Computed values

r2SCAN gives Ca3Rh4Ge13 in Pm-3n a volumetric mass density of 6.67 g/cm^3, an energy relative to the most stable decomposition products of 89 meV per atom, a cohesive energy of the solid of 4.35 eV atom⁻¹ and a D(E_F) of 0.38 per eV per atom.
r2SCAN predicts that LiAgZn14 in Amm2, #38 has a volumetric mass density of 7.51 g/cm^3, an energy relative to the most stable decomposition products of 36 meV per atom, a cohesive energy of the solid of 1.60 eV atom⁻¹ and a D(E_F) of 0.19 per eV per atom.
r2SCAN gives HfGe7O16 in P2, #3 a volumetric mass density of 4.17 g/cm^3, an energy relative to the most stable decomposition products of 128 meV per atom and a cohesive energy of the solid of 5.23 eV atom⁻¹.
r2SCAN predicts that K3SrCaY3Mn4O16 in Pm, #6 has a volumetric mass density of 4.72 g/cm^3, an energy relative to the most stable decomposition products of 38 meV per atom and a cohesive energy of the solid of 5.44 eV atom⁻¹.
r2SCAN gives TlNb3O8 in Cmm2, #35 a volumetric mass density of 6.30 g/cm^3, an energy relative to the most stable decomposition products of 28 meV per atom and a cohesive energy of the solid of 6.32 eV atom⁻¹.
r2SCAN predicts that Sr4Nb5O15 in C2/m, #12 has a volumetric mass density of 5.45 g/cm^3, an energy relative to the most stable decomposition products of 1 meV per atom, a cohesive energy of the solid of 6.54 eV atom⁻¹ and a D(E_F) of 0.21 per eV per atom.
r2SCAN+rVV10 gives W2Te2SeS in P2_1, #4 a volumetric mass density of 8.75 g/cm^3, an energy relative to the most stable decomposition products of 22 meV per atom, a cohesive energy of the solid of 5.01 eV atom⁻¹ and a D(E_F) of 0.28 per eV per atom.
r2SCAN gives Ti3Ta5Ir8Cu3Si8 in Amm2, #38 a volumetric mass density of 11.83 g/cm^3, an energy relative to the most stable decomposition products of 131 meV per atom and a cohesive energy of the solid of 6.63 eV atom⁻¹.
r2SCAN+rVV10 predicts that Li2CuAs in F-43m, #216 has a volumetric mass density of 4.89 g/cm^3, an energy relative to the most stable decomposition products of 39 meV per atom and a cohesive energy of the solid of 3.14 eV atom⁻¹.
r2SCAN+rVV10 gives Sb2SeS2 in C2/m, #12 a volumetric mass density of 4.74 g/cm^3, an energy relative to the most stable decomposition products of 26 meV per atom and a cohesive energy of the solid of 3.17 eV atom⁻¹.
r2SCAN predicts that Mg2PtGa in P6_3/mmc, #194 has a volumetric mass density of 7.35 g/cm^3, an energy relative to the most stable decomposition products of -77 meV per atom, a cohesive energy of the solid of 3.69 eV atom⁻¹ and a D(E_F) of 0.26 per eV per atom.
r2SCAN+U predicts that Mg3Mo7O24 in Pc, #7 has a volumetric mass density of 3.20 g/cm^3 and an energy relative to the most stable decomposition products of 36 meV per atom.
revTPSS gives IrPtZn2 in P4/mmm, #123 a volumetric mass density of 15.86 g/cm^3 and a D(E_F) of 0.26 per eV per atom.
r2SCAN+D4 gives AlIrTe4 in P2/m a volumetric mass density of 7.93 g/cm^3, an energy relative to the most stable decomposition products of 82 meV per atom and a D(E_F) of 0.45 per eV per atom.
r2SCAN predicts that ThMo6Se8 in R-3, #148 has a volumetric mass density of 7.66 g/cm^3, an energy relative to the most stable decomposition products of -2 meV per atom and a cohesive energy of the solid of 4.85 eV atom⁻¹.
r2SCAN gives AgF3 in C2/c, #15 a volumetric mass density of 4.80 g/cm^3, an energy relative to the most stable decomposition products of 7 meV per atom and a cohesive energy of the solid of 2.53 eV atom⁻¹.
r2SCAN predicts that CsTiVW7Si18N36 in P-6m2 has a volumetric mass density of 4.94 g/cm^3, a cohesive energy of the solid of 6.17 eV atom⁻¹ and a D(E_F) of 0.065 per eV per atom.
r2SCAN gives In3Zr9N10 in P-3m1, #164 a volumetric mass density of 7.04 g/cm^3, an energy relative to the most stable decomposition products of 37 meV per atom, a cohesive energy of the solid of 6.44 eV atom⁻¹ and a D(E_F) of 0.19 per eV per atom.
r2SCAN predicts that Nd2Ni2In in I41/amd has a volumetric mass density of 7.85 g/cm^3, an energy relative to the most stable decomposition products of 5 meV per atom and a D(E_F) of 0.65 per eV per atom.
r2SCAN+D4 gives GeSeS in C2/c, #15 a volumetric mass density of 3.88 g/cm^3 and an energy relative to the most stable decomposition products of 5 meV per atom. In the lab, GeSeS (α) shows a density of 4 g/cm³.
r2SCAN+U+rVV10 predicts that Cu5Al5SiO12 in Pm has a volumetric mass density of 4.98 g/cm^3 and an energy relative to the most stable decomposition products of 53 meV per atom.
PBEsol predicts that Tc3C in P-6m2, #187 has a volumetric mass density of 10.70 g/cm^3, an energy relative to the most stable decomposition products of 28 meV per atom and a D(E_F) of 0.57 per eV per atom.
r2SCAN predicts that NiPt2GaSb2 in P6_3/mmc, #194 has a volumetric mass density of 11.57 g/cm^3, an energy relative to the most stable decomposition products of 47 meV per atom, a cohesive energy of the solid of 4.46 eV atom⁻¹ and a D(E_F) of 0.42 per eV per atom.
r2SCAN predicts that DyPdSb in Pnma, #62 has a volumetric mass density of 9.83 g/cm^3, an energy relative to the most stable decomposition products of 99 meV per atom and a D(E_F) of 0.06 per eV per atom.